Computed values

According to TM, Cs2RbGaF6 (space group #225) has a cell volume per atom of 18.9 Å^3/atom.
According to GGA-PBEsol, Co4Ti3Al (space group Im-3m) (on the lattice of Co4Ti3Fe) has a lowest q = 0 optical phonon frequency ν_opt (minus sign if imaginary) of 146.7 1/cm.
At the LDA level, Cd3HgSe4 (space group #160) shows a ΔEf of -0.45 eV atom⁻¹.
At the vdW-DF-cx level, niobium monosulfide (space group #187) shows a density of states within about 0.2 eV of the Fermi energy of 0.607 states/eV per atom and an average band velocity magnitude at EF of 5.685 10⁵ m/s.